Calculated properties

AgCdGaTe3 (Cm)
functional: r²SCAN+rVV10
bulk modulus: 46 GPa